According to r²SCAN on HSE06 geometries, the (H$_\text{i}$–N$_\text{O}$) defect complex in cubic Y$_{2}$O$_{3}$ (charge -1, spin 1/2, about C1 symmetry, nucleus: Y with 6 O at 2.24 to 2.39 Å, 3.78 Å from the atom with the most spin) (remark: hardly checked against measurements for such a metal; this charge is never the stable one; the orbital term is left out, and may be large; the isotropic part lacks core polarization) has an isotropic HFCC of ⁸⁹Y of -22.5 MHz and an anisotropic ⁸⁹Y hyperfine parameter b (A∥ = a + 2b) of -3.01 MHz.
At the DD-PBE0 on HSE06 geometries level, the (Y$_\text{Al}$–Ca$_\text{Al}$) defect complex in wurtzite AlN (space group P6$_{3}$mc) (charge +1, spin 1, about Cs symmetry, nucleus: Y with 5 N at 2.13 to 2.96 Å, part of the defect, 4.67 Å from the atom with the most spin) (remark: the isotropic part lacks core polarization) shows an isotropic HFCC of ⁸⁹Y of 0.11 MHz and an anisotropic ⁸⁹Y hyperfine parameter b (A∥ = a + 2b) of -0.06 MHz.
At the HSE06 hybrid DFT level, F on O's site next to Y on Hf's site in HfZrO4 (space group Pc) (polar orthorhombic phase, Hf and Zr in alternate (001) planes, charge +1, spin 1/2, on the O site with 2 Hf and 1 Zr at a mean 2.11 Å, about C1 symmetry, nucleus: Y with 1 F at 2.20 Å and 6 O at 2.20 to 2.35 Å, part of the defect, 2.35 Å from the atom with the most spin) (remark: a lower, rearranged state exists; the isotropic part lacks core polarization) shows an isotropic HFCC of ⁸⁹Y of 1.30 MHz and an anisotropic ⁸⁹Y hyperfine parameter b (A∥ = a + 2b) of -0.59 MHz.
At the r²SCAN on HSE06 geometries level, the (Y$_\text{Al}$–C$_\text{O}$) defect complex in corundum (Al$_{2}$O$_{3}$) (charge +1, spin 1/2, about C1 symmetry, nucleus: Y with 6 O at 2.06 to 3.06 Å and 1 C at 2.49 Å, part of the defect, 2.49 Å from the atom with the most spin) (remark: a lower, rearranged state exists; the isotropic part lacks core polarization) shows an isotropic HFCC of ⁸⁹Y of -22.6 MHz and an anisotropic ⁸⁹Y hyperfine parameter b (A∥ = a + 2b) of -4.73 MHz.
According to PBEsol on HSE06 geometries, Y$_\text{Ge}$ in diamond-cubic Ge (at the measured lattice, charge 0, spin 1/2, about C3v symmetry, nucleus: Y with 10 Ge at 2.69 to 3.58 Å, part of the defect, 3.58 Å from the atom with the most spin) (remark: this charge is never the stable one; probably depends on the cell's size; sensitive to the k-mesh; the isotropic part lacks core polarization) has an isotropic HFCC of ⁸⁹Y of -34.8 MHz and an anisotropic ⁸⁹Y hyperfine parameter b (A∥ = a + 2b) of -0.77 MHz.
At the HSE06 hybrid DFT level, Y$_\text{La}$ in hexagonal La$_{2}$O$_{3}$ (space group P$\bar{3}$m1) (charge -1, spin 1/2, about Cs symmetry, nucleus: Y with 7 O at 2.22 to 2.95 Å, part of the defect, 5.22 Å from the atom with the most spin) (remark: hardly checked against measurements for such a metal; the defect's images may have set the spin's place; the isotropic part lacks core polarization) shows an isotropic HFCC of ⁸⁹Y of 1.35 MHz and an anisotropic ⁸⁹Y hyperfine parameter b (A∥ = a + 2b) of -0.85 MHz.
At the r²SCAN on HSE06 geometries level, the (V$_\text{O}$–Y$_\text{Ge}$) defect complex in alpha-quartz GeO$_{2}$ (charge 0, spin 1/2, about C1 symmetry, nucleus: Y with 6 O at 2.07 to 3.01 Å, part of the defect, 3.47 Å from the atom with the most spin) (remark: this charge is never the stable one; the isotropic part lacks core polarization) shows an isotropic HFCC of ⁸⁹Y of -5.01 MHz and an anisotropic ⁸⁹Y hyperfine parameter b (A∥ = a + 2b) of -0.43 MHz.
According to PBEsol on HSE06 geometries, the (Y$_\text{Hf}$–La$_\text{Hf}$) defect complex in HfO$_{2}$ (space group Pca2$_{1}$) (charge -1, spin 1/2, about C1 symmetry, nucleus: Y with 7 O at 2.14 to 2.40 Å, part of the defect, 2.23 Å from the atom with the most spin) (remark: this charge is never the stable one; the electron may be partly the host's own; the isotropic part lacks core polarization) has an isotropic HFCC of ⁸⁹Y of 4.93 MHz and an anisotropic ⁸⁹Y hyperfine parameter b (A∥ = a + 2b) of -0.63 MHz.
According to HSE06 hybrid DFT, the (Y$_\text{Zr}$–P$_\text{Si}$) defect complex in zircon (ZrSiO$_{4}$) (charge +1, spin 1/2, about Cs symmetry, nucleus: Y with 8 O at 2.20 to 2.50 Å, part of the defect, 2.5 Å from the atom with the most spin) (remark: the isotropic part lacks core polarization) has an isotropic HFCC of ⁸⁹Y of 2.52 MHz and an anisotropic ⁸⁹Y hyperfine parameter b (A∥ = a + 2b) of 0.04 MHz.